Q: What does r²SCAN give for W at the coincidence-type interphase boundary between (111)-oriented Cu and (0001)-oriented, Ta-terminated trigonal Ta2N (one solute per 0.72 nm² of interface, lattice-matched at 13:9 surface cells with a 13.9° twist, mismatch strain of -1.2% and -1.2% taken up by Ta2N) (remark: not checked against measurements; an idealized interface, with no sites tried inside the Ta2N; the conductor would break within itself first)?
A: The surface segregation energy, substitutional solute in bulk Cu to the Ta2N fracture surface, negative if bound is -0.48 eV.

Task: estimate the r²SCAN result for In at the coincidence interface of Cu(111) with Al-terminated wurtzite AlN(0001) (one solute atom per 0.72 nm², matched at 13:9 surface cells, rotated by 13.9°, AlN strained by -2.2% and -2.2%) (remark: not checked against measurements; an idealized interface, with no sites tried inside the AlN; the conductor would break within itself first; includes a transfer of charge that parted faces wouldn't have).
Answer: surface segregation energy, substitutional solute in bulk Cu to the AlN fracture surface, negative if bound -0.69 eV